Task: estimate the DFT-r2SCAN result for a neutral scandium monovacancy (V_Sc) (site 3 of 5) in YSc5AlN7 in Cm, no. 8 (42-atom supercell) (remark: doubtful: the moment doesn't fit the electron count, so bands are partly filled on this k-mesh).
Answer: net μ_spin per cell 1.363 μ_B and largest on-site spin moment 0.627 μ_B

Q: What does vdW-DF-C09 give for a silver dopant on a strontium site (Ag_Sr) (site 2 of 2) in NaSr2TlCl6 in R3, no. 146 (1/8 substitution)?
A: The net μ_spin per cell is 1 μ_B and the largest on-site spin moment is 0.279 μ_B.

Task: estimate the DFT-r2SCAN result for a lithium dopant on a germanium site (Li_Ge) in thortveitite-type Sc2Ge2O7 (doped with 25% lithium).
Answer: net μ_spin per cell 3 μ_B and largest on-site spin moment 0.733 μ_B

Q: What does DFT (LDA) give for a gold dopant on a palladium site (Au_Pd) in Cs2PdSb2 in C2/c, no. 15 (1/6 substitution) (remark: doubtful)?
A: The net μ_spin per cell is 0.001 μ_B and the largest on-site spin moment is 0.000 μ_B.

Q: What does DFT-PBEsol give for an indium dopant on a silicon site (In_Si) in beta-Sr2SiO4 in P21/c, no. 14 (1/4 substitution)?
A: The net μ_spin per cell is 0.999 μ_B and the largest on-site spin moment is 0.406 μ_B.

Q: What does TASK give for a neutral cesium monovacancy (V_Cs) (9-fold site) in Cs2Sr2AsSb in P4mm, no. 99 (24-atom supercell)?
A: The net μ_spin per cell is 0.929 μ_B and the largest on-site spin moment is 0.055 μ_B.

Task: estimate the DFT-r2SCAN result for a germanium dopant on a phosphorus site (Ge_P) in KNbP2O8 in C2/c, no. 15 (1/8 substitution).
Answer: net μ_spin per cell 1 μ_B and largest on-site spin moment 0.625 μ_B

Q: What does DFT-r2SCAN give for a neutral ytterbium monovacancy (V_Yb) in calcite-type YbBO3 (40-atom supercell) (remark: 4f levels left out; 4f moments left out)?
A: The net μ_spin per cell is 3 μ_B and the largest on-site spin moment is 0.312 μ_B.

Q: What does AM05 give for N substituting for O (site 1 of 3) in SrAl2O4 in Ama2 (12.5% N)?
A: The net μ_spin per cell is 1 μ_B and the largest on-site spin moment is 0.673 μ_B.

Q: What does HLE16 give for N substituting for S in Ba3Cr2S6 in R-3c (1 in 24) (remark: not the ground state; doubtful)?
A: The net μ_spin per cell is 23 μ_B and the largest on-site spin moment is 4.016 μ_B.

Task: estimate the DFT-r2SCAN result for a neutral titanium monovacancy (V_Ti) (site 2 of 2) in ZrTi3O8 in P-4m2, no. 115 (48-atom supercell).
Answer: net μ_spin per cell 4 μ_B and largest on-site spin moment 0.830 μ_B

Task: estimate the DFT-PBEsol result for a neutral Al-on-As antisite (site 4 of 4) in Ga3Al2PAs4 in P1 (30-atom cell) (remark: doubtful).
Answer: net μ_spin per cell 0.121 μ_B and largest on-site spin moment 0.016 μ_B

Task: estimate the DFT-PBEsol result for Cl substituting for S (next to 2 Cu and 1 V) in RbCu2VS4 in Ama2 (1 in 16).
Answer: net μ_spin per cell 1 μ_B and largest on-site spin moment 0.774 μ_B

Task: estimate the r2SCAN+rVV10 result for Pb substituting for Al in LuAlO3 in Imma (1 in 8).
Answer: net μ_spin per cell 1 μ_B and largest on-site spin moment 0.208 μ_B

Q: What does DFT-PBEsol give for a neutral nickel monovacancy (V_Ni) in beta-UNiO4 (24-atom supercell)?
A: The net μ_spin per cell is 3.999 μ_B and the largest on-site spin moment is 1.044 μ_B.

Q: What does r2SCAN+D3(BJ)-ATM give for a calcium dopant on a lanthanum site (Ca_La) in orthorhombic perovskite LaGaO3 (1/8 substitution)?
A: The net μ_spin per cell is 1 μ_B and the largest on-site spin moment is 0.050 μ_B.

Q: What does DFT-PBEsol give for Co substituting for Ta in TaTe4 in Cccm (1 in 8)?
A: The net μ_spin per cell is 2 μ_B and the largest on-site spin moment is 1.503 μ_B.

Q: What does r2SCAN+rVV10 give for a neutral germanium monovacancy (V_Ge) (site 1 of 2) in Mn2FeGe3 in Cmmm, no. 65 (36-atom supercell) (remark: doubtful)?
A: The net μ_spin per cell is 39.3 μ_B.

Task: estimate the HSE03 result for a neutral gadolinium monovacancy (V_Gd) in GdNi2 in Fd-3m, no. 227 (24-atom supercell).
Answer: net μ_spin per cell 51.92 μ_B and largest on-site spin moment 7.113 μ_B

Task: estimate the DFT (LDA) result for a mercury dopant on an aluminum site (Hg_Al) in BaAlBO3F2 in P-62c, no. 190 (1/6 substitution).
Answer: net μ_spin per cell 1 μ_B and largest on-site spin moment 0.139 μ_B

Task: estimate the rVV10 result for an antimony dopant on a tellurium site (Sb_Te) (site 1 of 3) in WMoSTe3 in Cm, no. 8 (1/12 substitution) (remark: doubtful: it relaxed to a cell whose proportions differ from the given one's by over 8%).
Answer: net μ_spin per cell 0.558 μ_B and largest on-site spin moment 0.074 μ_B

Task: estimate the Hartree-Fock result for a neutral Te vacancy (next to 2 Ba and 4 Sr) in BaSrTe2 in P4/mmm (32-atom cell).
Answer: net μ_spin per cell 0.000 μ_B and largest on-site spin moment 0.000 μ_B

Task: estimate the mTASK result for Mn substituting for In in wurtzite InP in P63mc (1 in 18).
Answer: net μ_spin per cell 4.011 μ_B and largest on-site spin moment 4.327 μ_B

Q: What does DFT-HSE06 give for a neutral Hg-on-Se antisite (site 2 of 2) in Hg3SeTe2 in P3m1 (36-atom cell) (remark: doubtful)?
A: The net μ_spin per cell is 0.000 μ_B.

Q: What does DFT-r2SCAN give for a neutral potassium interstitial (K_i) in KMnSbI6 in P312, no. 149 (27-atom supercell) (remark: doubtful: the moment doesn't fit the electron count, so bands are partly filled on this k-mesh)?
A: The net μ_spin per cell is 14.36 μ_B and the largest on-site spin moment is 4.420 μ_B.

Q: What does DFT-HSE06 give for a tin dopant on an antimony site (Sn_Sb) (site 3 of 3) in In2Al4As3Sb3 in P3m1, no. 156 (1/12 substitution) (remark: doubtful)?
A: The net μ_spin per cell is 0.000 μ_B and the largest on-site spin moment is 0.000 μ_B.

Task: estimate the DFT-PBEsol result for a nitrogen dopant on an oxygen site (N_O) in SrZnO2 in R-3m, no. 166 (1/14 substitution).
Answer: net μ_spin per cell 1 μ_B

Task: estimate the DFT-r2SCAN result for a phosphorus dopant on a sulfur site (P_S) (site 1 of 3) in Mg2Zn2S3Se in Pm, no. 6 (1/12 substitution).
Answer: net μ_spin per cell 1 μ_B and largest on-site spin moment 0.373 μ_B

Task: estimate the mBEEF result for a neutral Al vacancy in AlB4N5 in Imm2 (50-atom cell).
Answer: net μ_spin per cell 0.999 μ_B and largest on-site spin moment 0.311 μ_B

Q: What does DFT-HSE06 give for a manganese dopant on a chromium site (Mn_Cr) (next to 1 Cr, 1 Se and 5 Te) in Cr5Te6Se2 in C2/m, no. 12 (1/10 substitution)?
A: The net μ_spin per cell is 29.45 μ_B and the largest on-site spin moment is 4.024 μ_B.

Q: What does DFT-PBEsol give for a neutral barium monovacancy (V_Ba) (next to 5 Br and 1 Ge) in Ba4GeBr4 in C2/m, no. 12 (27-atom supercell) (remark: doubtful: the moment doesn't fit the electron count, so bands are partly filled on this k-mesh)?
A: The net μ_spin per cell is 1 μ_B and the largest on-site spin moment is 0.473 μ_B.

Q: What does DFT-PBEsol give for a neutral potassium antisite on the silver site (K_Ag) in KAg2FeV2O8 in P-3, no. 147 (42-atom supercell) (remark: not the ground state)?
A: The net μ_spin per cell is 15 μ_B and the largest on-site spin moment is 3.803 μ_B.